Computed values

## Si2N2O/Si(001), Si atom (bonded to 2 N at 1.73 to 1.78 Å and 2 Si at 2.27 to 2.45 Å; 0.3 Å into the amorphous Si2N2O from the interface) in a stack
r²SCAN ΔSCF on HSE06 geometries results
remark: atoms' shifts narrowly missed their lab check; one small model of the interface; the frozen core made Si's shifts 12% too large in test molecules; includes this model's interface dipole
Si 2p XPS peak shift towards higher binding energy from the average position inside the elemental silicon: 1.02 eV

## silylated alpha-cristobalite SiO2 (101) surface, 2.4 O-SiMe3 and 2.4 OH per square nanometer, etch step (*O)Si(CH3)3 + FNO(g) → (*O)SiF(CH3)2 + CH3(NO)(g) (FNO replacing CH3), 1.63 nm² cell
r²SCAN+rVV10 results
remark: not checked against measurements; a structure isn't fully relaxed
energy of the adsorbed products relative to the separated reactants, before desorption: -2.25 eV

## β-carborundum, Ge dopant on a C site, neutral, 1e20 defects/cm³, 300 K, relaxation-time approximation
HSE06 (partly with r²SCAN force constants) + T-matrix and Boltzmann transport results
remark: the same calculation in r2SCAN missed its lab check; may not be converged in the phonon mesh
phonon frequency f_50 at 50% of the accumulated κph: 2.1 THz
phonon MFP at 50% thermal conductivity accumulation: 2100 nm

## bare W(110) vs. amorphous Si3N4 (4.3 nm⁻² NH2, 4.3 nm⁻² NH), initial uptake of MoCl5 after the inhibitor iodoethane (100 Pa; a full layer wherever it stays), precursor at 10 Pa
transition-state theory on r²SCAN+rVV10 (no better than guessing on published processes) results
remark: this method missed its lab check on sticking probabilities; first steps on ideal surfaces, not a film's selectivity; one patch of a glass that a learned potential made; the slab has a lower form; this approach missed its lab check on selectivity; uptake on Si3N4 may be too high; uptake on W(110) is rough
log10 of the W(110)/Si3N4 uptake rate ratio at 250 °C: 0.0
log10 of the W(110)/Si3N4 uptake rate ratio at 400 °C: -0.2

## the reaction SiClI2* → SiClI* + I* on Si-terminated TiSi(210) (axes b < c < a)
harmonic transition-state theory on optB88-vdW//rev-vdW-DF2 results
remark: the same calculation in rev-vdW-DF2 missed its lab check on barriers; no saddle, as the path falls straight to the products
log10 of the forward rate constant in s⁻¹ at 200 °C: 13.0
log10 of the forward rate constant in s⁻¹ at 300 °C: 13.1
log10 of the forward rate constant in s⁻¹ at 400 °C: 13.1
log10(k_rev/s⁻¹) at 300 °C, per site at unit coverages: 11.9

## the gas-phase reaction [ZrI4]2 → 2 ZrI4
a collision-limit estimate on r²SCAN-D4//PBE0-D3(BJ) results
remark: not checked against measurements; at the collision or kT/h limit
log10 of the upper limit to the high-pressure-limit rate constant (s⁻¹) at 200 °C: 13.0

## amorphous In-Ga-O with In:Ga = 3:1, In atom (bonded to 5 O; 3.19 Å from the defect) at interstitial H (charge +1; as a hydroxyl; nearest metals In at 2.7 Å, In at 2.8 Å, In at 2.8 Å, Ga at 3.0 Å and In at 3.2 Å)
LAK on r²SCAN geometries results
remark: such values missed their lab check, which had only other elements; a learned potential made the glass; includes a lasting rearrangement of the glass
¹¹⁵In NMR quadrupolar coupling parameter C_Q: 151 MHz

## In-Ga-Zn oxide (amorphous, 5:1:6 metal atomic ratio), O atom (bonded to 2 In, 1 Ga and 1 Zn; 3.03 Å from the defect) at an O vacancy holding two H (charge +2; as one H on metal and a hydroxyl; the missing O was bonded to 3 In; nearest metals In at 2.0 Å, In at 2.3 Å, In at 2.6 Å, In at 2.9 Å and In at 3.3 Å)
LAK on r²SCAN geometries results
remark: such values missed their lab check; a learned potential made the glass
¹⁷O NMR quadrupolar coupling parameter C_Q: -1.30 MHz

## AlMe2Cl adsorbed on a free monolayer of WS2, coverage 0.72 per nm², intact
RPBE-D3//r²SCAN+rVV10 results
remark: not checked against measurements
Ead with ½ E([AlMe2Cl]2) as the gas-phase reference: -0.06 eV

## borosilicate glass with four B to 15 Si (modelled as Si30B8O72), reaction Si-O + HF → Si-F + H-O of one molecule with one Si-O bond, at one 1.63 Å bond picked for a low transition state, with the attacked Si bonded to 4 O, and the leaving O to 2 Si at an angle of 133° to the bond
r²SCAN+rVV10 results
remark: not checked against measurements; the glass is a bond-switching model
E(pre-reaction complex) − E(empty glass) − E(free molecule): -0.56 eV

## AlN (aluminium nitride), Cd dopant on an Al site
HSE06 results
nearest-neighbour Cd–N distance, charge state +1: 2.06 Å
Δr(Cd) from the lattice site, q = +1: 0.09 Å
nearest-neighbour Cd–N distance, charge state 0: 2.12 Å
Δr(Cd) from the lattice site, q = 0: 0.06 Å
nearest-neighbour Cd–N distance, charge state -1: 2.15 Å
Δr(Cd) from the lattice site, q = -1: 0.02 Å

## NbBr4 (C2/m)
rev-vdW-DF2 results
highest phonon wavenumber, LO-TO splitting not included: 287 cm^-1
phonon zero-point energy: 0.024 eV/atom
S_vib at 298 K per mole of formula units: 206.8 J/(mol K)